Simulation summary

clean (110) surface of tungsten, band of the bend of CH bonded to two C and W (mixed with the C-C stretch of CH bonded to two C and W; the highest in wavenumber of 7 such; 3 modes per cell) at the reacting site after the step aniline → NHPh* + H* (aniline dissociates at a bond to H), cell area 1.1 nm² by r²SCAN+rVV10 (remark: the product may have lower forms) -> contribution of the assigned motion to the band 56 %
(0001) surface of β-Si3N4 bearing 6.0 NH2 and 6.0 NH per square nanometer, band of the torsion of NH2 bonded to Hf (2 modes per cell) at the reacting site after the step N-H* + N-Hf(NH2)3* → (N)2Hf(NH2)2* + NH3 (earlier: HfCl4 binds at N-H and loses Cl as HCl, then NH3 replaces the grafted group's Cl with NH2, releasing HCl (three times)), cell area 1.5 nm² by r²SCAN+rVV10 (remark: the product may have lower forms; less sure, as it couples to atoms that were held) -> contribution of the assigned motion to the band 50 %
hydroxylated monoclinic HfO2(001), with 7.6 bridging OH per nm², band of the antisymmetric Mo-O stretch of O bonded to two Hf and Mo (mixed with the symmetric Hf-O stretch of O bonded to two Hf and Mo; the lower in wavenumber of 2 such; one mode per cell) at the reacting site after the step O-H* + O-MoO2Cl* → (O)2MoO2* + HCl (earlier: MoO2Cl2 binds at O-H and loses Cl as HCl), 1.1 nm² cell by r²SCAN+rVV10 (remark: the product may have lower forms; less sure, as it couples to atoms that were held) -> contribution of the assigned motion to the band 48 %
clean (0001) surface of ruthenium, band of the skeletal bend at CH bonded to two C and Ru (mixed with the Ru-C stretch of CH bonded to two C and Ru; the lower in wavenumber of 2 such; 2 modes per cell) at the reacting site before the step C5H5* + H* → CpH (earlier: CpH dissociates at a bond to H), cell area 1.0 nm² by r²SCAN+rVV10 -> contribution of the assigned motion to the band 72 %
otherwise H-covered Si(110), band of the bend of SiH bonded to Ge and two Si (mixed with the wag of PH2 bonded to Ge; 3 modes per cell) at the reacting site after the step PH3(g) → PH2* + H* (at two bonded surface atoms (bare Ge and bare Ge)), 1.3 nm² cell by r²SCAN+rVV10 (remark: the product may have lower forms) -> contribution of the assigned motion to the band 61 %
low-cristobalite SiO2(101) (single-silanol coverage: 4.9 nm⁻²), band of the bend of OH bonded to Hf and Si (mixed with the Hf-O stretch of OH bonded to Hf; the lower in wavenumber of 2 such; one mode per cell) at the reacting site after the step O-Hf(C5H5)(OH)2* + H2O → O-Hf(OH)3* + CpH (earlier: HfCp(NMe2)3 binds at O-H and loses NMe2 as HNMe2, then H2O replaces the grafted group's NMe2 with OH, releasing HNMe2 (twice)), cell area 1.6 nm² by r²SCAN+rVV10 (remark: the product may have lower forms; less sure, as it couples to atoms that were held) -> contribution of the assigned motion to the band 60 %
hydrogen-terminated diamond (111) surface with one H on each surface C, band of the antisymmetric Hf-N stretch of N bonded to two C and Hf (mixed with the torsion of CH3 bonded to N; skeletal bend at N bonded to two C and Hf; 2 modes per cell) at the reacting site after the step C-H* + Hf(NMe2)4 → C-Hf(NMe2)3* + HNMe2, cell area 0.9 nm² by r²SCAN+rVV10 (remark: the product may have lower forms; less sure, as it couples to atoms that were held) -> contribution of the assigned motion to the band 30 %
surface-hydroxylated α-Al2O3(0001) with bridge-bonded OH at an areal density of 15.3 nm⁻², band of the bend of OH bonded to two Al and Hf (the lower in wavenumber of 2 such; one mode per cell) at the reacting site after the step O-H* + O-Hf(OH)3* → (O)2Hf(OH)2* + H2O (earlier: HfCl4 binds at O-H and loses Cl as HCl, then H2O replaces the grafted group's Cl with OH, releasing HCl (three times)), cell area 1.4 nm² by r²SCAN+rVV10 (remark: the product may have lower forms) -> contribution of the assigned motion to the band 66 %